Simulation summary

clean (0001) surface of cobalt, surface Co atom (bonded to 9 Co, and to F of the adsorbate; 0.1 Å above the adsorbate-free surface's top heavy atom; one of 5 alike) beside the adsorbed product of the step MoF6 → MoF5* + F*, coverage 1.19 per nm²
functional: PBEsol ΔSCF on r²SCAN+rVV10 geometries
remark: its lab check passed, but had no case like this; its calibration, in a metal, may not carry over; the product may have lower forms; about the mean of a spin-split line
E$_{B}$(Co 2p3/2) (E$_{F}$ = 0, calibrated to one experimental line): 778.24 eV

CoSi$_{2}$(111) (bare, Si-Co-Si termination), surface Co atom (bonded to 7 Si, and to Al of the adsorbate; 0.6 Å below the adsorbate-free surface's top heavy atom) beside intact adsorbed AlMe2(OiPr), coverage 0.91 per nm²
functional: PBEsol ΔSCF on r²SCAN+rVV10 geometries
remark: its lab check passed, but had no case like this; its calibration, in a metal, may not carry over; at best metastable, as a reacted form is lower
E$_{B}$(Co 2p3/2) (E$_{F}$ = 0, calibrated to one experimental line): 778.55 eV